| compound | space group | case | theory | remark | result | measured |
|---|---|---|---|---|---|---|
| Li₇Pb₂ | Cmmm, No. 65 | uniaxial [100] strain of +1.5%, laterally clamped | DFT-PBE | - | near-Fermi-level density of states (DOS, window half-width ≈ 0.4 eV) 0.215 states/eV per atom | - |
| NiAl5 | R-3c | - | DFT-PBEsol | - | near-Fermi-level density of states (DOS, window half-width ≈ 0.4 eV) 0.481 states/eV per atom | - |
| TaNbWC₃ | P6̄2m, No. 189 | - | DFT-PBE | - | near-Fermi-level density of states (DOS, window half-width ≈ 0.4 eV) 0.473 states/eV per atom; energy difference ΔE with respect to the P6̄ ordered configuration -0.579 meV atom⁻¹ | - |
| LiMn₃Fe₂O₈ | R3m, No. 160 | - | DFT-PBE | - | near-Fermi-level density of states (DOS, window half-width ≈ 0.4 eV) 0.522 states/eV per atom; near-EF spin polarization -95.05 %; maximum spin magnetic moment on a single atom 3.110 Bohr magnetons | - |
| Pb₂SnSe₃ | Pmmm, No. 47 | pressure: 4.5 GPa | RPBE | - | near-Fermi-level density of states (DOS, window half-width ≈ 0.4 eV) 0.386 states/eV per atom | - |
| Al₃B₅As₈ | Cm, No. 8 | biaxially strained by +1% in the (010) plane | vdW-DF | - | near-Fermi-level density of states (DOS, window half-width ≈ 0.4 eV) 0.086 states/eV per atom | - |
| NbMo₃S₄Se₄ | P3m1, No. 156 | - | PBE+D3(BJ) | - | near-Fermi-level density of states (DOS, window half-width ≈ 0.4 eV) 0.214 states/eV per atom | - |
| antiperovskite Cr₃PtN | - | spin polarisation off | DFT-PBE | - | near-Fermi-level density of states (DOS, window half-width ≈ 0.4 eV) 1.315 states/eV per atom; ΔE vs. ferromagnetic start 3.08 meV per Cr atom | - |
| CoGa₃ | P4₂/mnm, No. 136 | uniaxial [100] strain of +1% | PW91 | - | near-Fermi-level density of states (DOS, window half-width ≈ 0.4 eV) 0.399 states/eV per atom | - |
| TaNb₂N₃ | Pmn2₁, No. 31 | - | DFT-PBEsol | - | near-Fermi-level density of states (DOS, window half-width ≈ 0.4 eV) 0.108 states/eV per atom | - |
| B₂NSb | Amm2, No. 38 | - | rVV10 | - | near-Fermi-level density of states (DOS, window half-width ≈ 0.4 eV) 0.374 states/eV per atom | - |
| TiCo₆Ge₆ | P6/mmm, No. 191 | - | DFT-PBE | - | near-Fermi-level density of states (DOS, window half-width ≈ 0.4 eV) 0.819 states/eV per atom | - |
| BaSr₂Co₃O₆ | C2, No. 5 | - | DFT (LDA) | doubtful | near-Fermi-level density of states (DOS, window half-width ≈ 0.4 eV) 0.668 states/eV per atom | - |
| FeGe₂ | Fmmm, No. 69 | - | DFT-PBE | - | near-Fermi-level density of states (DOS, window half-width ≈ 0.4 eV) 0.458 states/eV per atom; maximum spin magnetic moment on a single atom 1.450 Bohr magnetons | FeGe2 (I4/mcm): ordered moment = 1 μB (for Fe, 4.2 K, approximate) |
| WMo3Te8 | Pm | at 2 GPa | DFT (LDA) | - | near-Fermi-level density of states (DOS, window half-width ≈ 0.4 eV) 0.333 states/eV per atom | - |
| TaTiAl₁₀ | P312, No. 149 | - | DFT-PBE | - | near-Fermi-level density of states (DOS, window half-width ≈ 0.4 eV) 0.591 states/eV per atom | - |